PBEsol gives a (100)-oriented surface of SrPt2GaGe (space group P4/nmm) (film 4.3 angstroms in thickness) a calculated band-gap energy of 0.00 eV.

MS-PBEl predicts that a Vac_Cr (q = 0) center in HCrO2 (space group Cc) (32-atom simulation cell) (remark: doubtful: the moment doesn't fit the electron count, so bands are partly filled on this k-mesh) has a net spin magnetization integrated over the cell of 1.84 μ_B and a maximum local spin moment of 2.692 μ_B.

r2SCAN predicts that a Li_Cu center in Sc3Cu4Ge4 (space group Immm) (doped with 12.5% lithium) has a lattice constant a of 4.006 angstrom, a lattice parameter b of 6.523 angstrom, a lattice constant c of 13.31 angstrom, an average distance from the impurity site to the 5 nearest atoms of 2.466 angstrom and a change in average atomic volume of 0.484 %.

PBEsol gives Rh3Ga (space group Pm-3m) a cell volume per atom of 13.6 Å³/atom.